Computed values

Crystal; Case; Functional; Remark; Removal energy at the easiest site found, with any ligands taken from the surface [eV]
initially bare rutile SnO2(110), after replacing 7.0 O per nm² by 2 F each; removal of one surface atom as SnF4(g), 1.29 nm² cell; r2SCAN+rVV10; "not checked against measurements; a rebuilt layer, which a real surface needn't reach; an upper bound; sensitive to the slab's thickness"; 2.36
Si(111) with a full top-site F termination (one F per top Si atom) after adsorbing 6.9 F per nm²; removal of one surface atom as SiF4(g), periodic surface cell, 1.15 nm² in area; RPBE//r2SCAN+rVV10; "not checked against measurements; a rebuilt layer, which a real surface needn't reach; an upper bound"; -0.47
gold (100) surface, bare before adsorption, with 11.9 × 10¹⁴ F atoms/cm² adsorbed; removal of one surface atom as AuF3(g), periodic surface cell, 1.34 nm² in area; r2SCAN+rVV10; "not checked against measurements; a rebuilt layer, which a real surface needn't reach; an upper bound"; 3.40
ZrN(100) surface carrying 2.4 adsorbed oxygen atoms per nm², with no adsorbates beforehand; removal of one surface atom as NO(g), periodic surface cell, 0.84 nm² in area; RPBE//r2SCAN+rVV10; "not checked against measurements; a rebuilt layer, which a real surface needn't reach; an upper bound"; 5.22
initially bare AlN(10-10), after adsorbing 9.7 HCl per nm²; removal of one surface atom as AlCl3(g), 0.93 nm² cell; HSE06//r2SCAN+rVV10; "not checked against measurements; a rebuilt layer, which a real surface needn't reach; an upper bound"; 0.33
initially bare 4H-SiC(11-20), after adsorbing 7.5 I per nm²; removal of one surface atom as SiI4(g), 1.07 nm² cell; HSE06//r2SCAN+rVV10; "not checked against measurements; an upper bound"; 2.01
tantalum (110) surface, bare before adsorption, with 6.5 × 10¹⁴ Cl atoms/cm² adsorbed; removal of one surface atom as TaCl5(g), periodic surface cell, 0.92 nm² in area; r2SCAN+rVV10; "not checked against measurements; an upper bound"; 10.80
reconstructed, initially bare β-Si3N4(0001) surface with 9.3 HF/nm² adsorbed; removal of one surface atom as NH3(g), periodic surface cell, 1.50 nm² in area; r2SCAN+rVV10; "not checked against measurements; a rebuilt layer, which a real surface needn't reach; an upper bound"; 0.51
fluorinated monoclinic ZrO2(001), with 7.5 bridging F per nm², after replacing 3.7 O per nm² by 2 F each; removal of one surface atom as ZrF4(g), 1.07 nm² cell; RPBE//r2SCAN+rVV10; "not checked against measurements; an upper bound"; 1.28
initially bare monoclinic HfO2(-111), after adsorbing 5.3 HCl per nm²; removal of one surface atom as H2O(g), 1.31 nm² cell; r2SCAN+rVV10; "not checked against measurements; a rebuilt layer, which a real surface needn't reach; an upper bound"; 1.48
initially bare anatase TiO2(001), after adsorbing 7.0 HBr per nm²; removal of one surface atom as H2O(g), 1.28 nm² cell; HSE06//r2SCAN+rVV10; "not checked against measurements; a rebuilt layer, which a real surface needn't reach; an upper bound; the starting surface has a lower form"; 0.92
initially unpassivated, dimerized germanium (100) in the buckled p(2×2) structure, after adsorbing 0.8 sulfur atoms per nm²; removal of one surface atom as Ge(g), periodic surface cell, 1.28 nm² in area; r2SCAN+rVV10; "not checked against measurements; an upper bound"; 4.02
rhodium (111) surface, bare before adsorption, with 8.0 × 10¹⁴ F atoms/cm² adsorbed; removal of one surface atom as RhF(g), periodic surface cell, 0.75 nm² in area; rev-vdW-DF2//r2SCAN+rVV10; "not checked against measurements; an upper bound; r2SCAN+rVV10's magnetism here may be an artefact"; 5.81
clean SrO-terminated tetragonal SrTiO3(001) surface after substitution of 7.4 O nm⁻² by 2 Cl each; removal of one surface atom as TiCl4(g), periodic surface cell, 1.21 nm² in area; RPBE//r2SCAN+rVV10; "not checked against measurements; a rebuilt layer, which a real surface needn't reach; an upper bound"; 2.78
initially bare In0.5Ga0.5As(110), after adsorbing 16.5 Cl per nm²; removal of one surface atom as In(g), 1.46 nm² cell; HSE06//r2SCAN+rVV10; "not checked against measurements; a rebuilt layer, which a real surface needn't reach; an upper bound; the alloy is an ordered stand-in"; 4.09
clean hexagonal La2O3(0001) surface after substitution of 1.7 O nm⁻² by 2 Br each; removal of one surface atom as LaBr3(g), periodic surface cell, 1.20 nm² in area; r2SCAN+rVV10; "not checked against measurements; an upper bound"; 6.76